r2SCAN meta-GGA predicts that the (01-12) surface plane of BiMg2MnO6 (R3) (2 O termination above Bi and, on the other side, O termination above O and Mg) has a mean surface energy of 0.88 J/m² and a mean tensile surface stress averaged over directions of 1.7 N/m.

r2SCAN with HSE06 band edges predicts that Ca on Na's site in Na4AgF5 (Immm) (site 4i at 0 0 0.2, in the growth that favours it most) (remark: further charges may be stable) has a formation energy with Fermi level in mid gap of 2.26 eV.

r2SCAN with HSE06 band edges predicts that thulium on the potassium site in wadeite (K2ZrSi3O9) (at the defect's most favorable μ limit) (remark: further charges may be stable) has a formation energy with Fermi level in mid gap of 0.72 eV.

r2SCAN meta-GGA gives Ca on Zr's site next to Cl on O's site in monoclinic ZrO2 (P21/c) (remark: the host may rearrange around Ca_Zr–Cl_O(+1)) a metastable transition level above valence band (+1/0) of 0.61 eV.

r2SCAN meta-GGA predicts that the (100) surface plane of BaSrAuO3 (C2/m) (2 O termination above BaSr) has a tensile surface stress averaged over directions of 1.9 N/m.

PBE0 predicts that a lanthanum atom occupying a hafnium lattice site neighboring a scandium atom occupying a hafnium lattice site (La_{Hf}–Sc_{Hf}) in monoclinic hafnium dioxide (P21/c) (remark: the host may rearrange around La_Hf–Sc_Hf(0)) has a binding energy (positive if they attract) (La_Hf(0) + Sc_Hf(0) → La_Hf–Sc_Hf(0)) of 1.27 eV.

r2SCAN with HSE06 band edges predicts that O vacancy in Mg2CdZnO4 (I-42m) (in the growth that favours it most) (remark: further charges may be stable) has a formation energy with Fermi level at valence band top (charge +2) of -1.45 eV, a formation energy with Fermi level at valence band top (charge +1) of 0.09 eV and a formation energy with Fermi level at valence band top (charge 0) of 1.83 eV.

r2SCAN meta-GGA predicts that the (210) surface plane of Sr2BN2I (P21/m) (2 N termination above SrN2) has a surface energy of 0.5 J/m2.

r2SCAN+rVV10 with HSE06 band edges gives a niobium atom occupying a hafnium lattice site (Nb_{Hf}) in 1T-hafnium disulphide a zero phonon line (hole capture at charge 0) of 0.97 eV, a relaxation energy (hole capture at charge 0) of 0.32 eV, a mean phonon energy (hole capture at charge 0) of 34 meV, a lower bound on the Huang Rhys factor (hole capture at charge 0) of 9.3, a classical barrier to nonradiative capture (hole capture at charge 0) of 0.33 eV and an emission peak if radiative (hole capture at charge 0) of 0.65 eV.

r2SCAN meta-GGA predicts that a random solid solution of Pt3In0.5Mn0.5 (Pm-3m) has a formation energy of -0.5 eV/atom.

r2SCAN meta-GGA gives the (11-20) surface plane of LiCa3OsO6 (R-3c) (Ca2O2 termination above Ca, from the bulk band edges) an electron affinity of 1.7 eV.

r2SCAN meta-GGA gives the (100) surface plane of YZn12 (I4/mmm) (half a plane of Zn termination above Zn and 4 Zn and, on the other side, half a plane of Zn termination above YZn4) a mean surface energy of 1.17 J/m² and a mean tensile surface stress averaged over directions of 1.3 N/m.